DFT results

r²SCAN+rVV10 gives the reaction F* + H* → HF(g) (recombinative desorption) at an atom of a step's edge and the lower terrace's nearest (Si-F and C-H) on 4H-SiC(000-1) with bilayer-height steps and H termination away from the reaction site (lateral cell area of 2.62 nm²) (remark: the saddle may be that of another motion) a Bader charge of the reacting Si atom at the transition state of 2.91 e, a Bader charge of the reacting C atom at the transition state of -2.81 e, a Bader charge of the reacting F atom at the transition state of -0.79 e and a Bader charge of the reacting H atom at the transition state of 0.73 e. rev-vdW-DF2//r²SCAN+rVV10 gives benzaldehyde adsorbed on Si0.5Ge0.5(100)-(2×1), with one H on each dimer atom (coverage 0.82 per nm², reacted: C7H7O (with H from the surface, on Si)) (remark: not checked against measurements; one random arrangement of the alloy; other products may be lower) a reactive adsorption energy from the gas (negative if exothermic) of -1.61 eV. DFT (r2SCAN) predicts that Ag on Ga's site in ZnInGaO4 (space group R3m) has a Bader charge of the Ag atom (defect charge 0) of 1.18 e and a Bader charge of the Ag atom (defect charge -1) of 0.96 e. DD-RSH-CAM predicts that Ge on La's site in cubic La2O3 (space group Ia-3) (on the 8a site with 6 O neighbours at a mean 2.45 Å) (remark: this method missed its lab check) has a highest stable charge of 1 e and a lowest stable charge of -1 e. HSE06 on r²SCAN geometries gives an O atom (bonded to 3 In and 1 Zn; 3.69 Å from the defect) at interstitial H (charge +1; as a hydroxyl; nearest metals Zn at 2.3 Å, Zn at 2.4 Å, Zn at 2.4 Å, Zn at 2.6 Å and Zn at 2.6 Å) in amorphous InZnO_x (In/Zn = 1/3) (remark: such values missed their lab check; a learned potential made the glass) a quadrupole coupling C_Q of ¹⁷O of -1.86 MHz. r²SCAN with HSE06 band edges gives Mn on Zr's site in ZrO2 (space group Pca21) (in the growth that favours it most, with chemical potentials relative to the elements of -2.88 eV for Mn and -7.88 eV for Zr) (remark: not checked against measurements) a formation energy with Fermi level at valence band top (charge +1) of 0.46 eV, a formation energy with Fermi level at valence band top (charge 0) of 1.35 eV, a formation energy with Fermi level at valence band top (charge -1) of 3.65 eV, a formation energy with Fermi level at valence band top (charge -2) of 6.64 eV and a formation energy with Fermi level in mid gap of 0.90 eV. RPBE ΔSCF on r²SCAN+rVV10 geometries gives an N atom (bonded to 3 F, and to Mo of the surface) of intact adsorbed NF3 on clean Mo(110) (surface coverage 0.89 nm⁻²) (remark: its lab check passed, but had no case like this; at best metastable, as a reacted form is lower) a core-level N 1s binding energy (from the Fermi level, calibrated to one measured line) of 404.46 eV. RPBE//rev-vdW-DF2 predicts that the reaction SiH2Cl2* → SiHCl2* + H* on Ni/Si-terminated NiSi(111) precovered with 1.9 acac per nm² (1.54 nm² cell, acac: acetylacetonate) has a reverse activation barrier from the separately adsorbed products of 1.16 eV and an energy of the transition state relative to the gas-phase reactant of 0.59 eV. transition-state theory on PBEsol with r²SCAN+rVV10's prefactor gives an isolated Pd adatom on Cu(111) (remark: the same calculation in r2SCAN+rVV10 missed its lab check on barriers; only a scale, as the barrier is under 3 kT) a rate per path of hopping in the easiest direction (25 °C) of 3.3e+11 s⁻¹, a rate per path of hopping in the easiest direction (100 °C) of 4.7e+11 s⁻¹, a rate per path of hopping in the easiest direction (250 °C) of 6.9e+11 s⁻¹ and a rate per path of hopping in the easiest direction (400 °C) of 8.6e+11 s⁻¹. r²SCAN+rVV10 gives (3-dimethylaminopropyl)dimethylindium adsorbed on bare bixbyite In2O3(111) (not dissociated, surface concentration 0.56E14 cm-2) (remark: partly dissociated, with a bond stretched by over 18%; electrons probably enter the slab's conduction band, so it's sensitive to the cell and method; a lower structure may have been missed) a net Bader charge on the adsorbate of 1.24 e and a vacuum level shift on adsorption of -1.65 eV. r²SCAN + transition-state theory with a kT/h prefactor gives O vacancy near the amorphous La2O3/amorphous SiO2 interface (2.4 Å into the amorphous La2O3 from interface 1, total charge +1, reaction: H in the O vacancy → the vacancy + H on a nearby anion) (remark: one path at one site in one model; may include a change elsewhere in the stack; a lower spin state wasn't relaxed; not checked against measurements) a log10 of the zero-point-corrected forward rate per second (at 125 °C) of -17.3, a log10 of the zero-point-corrected forward rate per second (at 400 °C) of -4.7, a log10 of the zero-point-corrected reverse rate per second (at 125 °C) of 7.2 and a log10 of the zero-point-corrected reverse rate per second (at 400 °C) of 9.8. r²SCAN+rVV10 gives cubic zinc-blende AlN with 4.17% of the cations substituted by Mg and 4.17% by Zr (fully relaxed, single Al44Mg2Zr2N48 SQS) an effective coordination number of Al of 4.0, a mean bond length of Al of 1.895 Å, an effective coordination number of Zr of 4.0, a mean bond length of Zr of 2.046 Å, an effective coordination number of Mg of 3.9 and a mean bond length of Mg of 2.035 Å.